Computed values

| compound | case | theory | remark | result |
|---|---|---|---|---|
| an In vacancy near the interface of pseudomorphic In0.5Ga0.5As on InP(001) | 2.2 Å into the In0.5Ga0.5As from interface 1, at a site bonded to 4 As | HSE06 hybrid DFT | one site in one model; one charge is only metastable; the defect moves or rebonds away from this site; not converged with the cell's size; this method missed its lab check | vertical level above valence band of In0.5Ga0.5As (charge +1 to 0) 1.14 eV; relaxation energy after the vertical transition (charge +1 to 0) 0.41 eV; vertical level above valence band of In0.5Ga0.5As (charge 0 to +1) 0.32 eV; relaxation energy after the vertical transition (charge 0 to +1) 0.42 eV; mass-weighted displacement ΔQ between the charge states (+1/0) 5.7 amu^½ Å |
| interstitial H near the interface of Al2O3 on cation-terminated In0.5Ga0.5As(001) | 0.1 Å into the amorphous Al2O3 from interface 1, the upper cation-terminated (001) face of In0.5Ga0.5As against Al2O3, bonded to 1 O at charge +1, bonded to 1 O at charge -1 | HSE06 hybrid DFT | one site in one model; one charge is only metastable; the H stays a proton, with its electrons on the stack's own atoms; this method missed its lab check; includes rebonding | vertical level above valence band of In0.5Ga0.5As (charge 0 to +1) 0.25 eV; relaxation energy after the vertical transition (charge 0 to +1) 0.94 eV; mass-weighted displacement ΔQ between the charge states (+1/0) 13.0 amu^½ Å |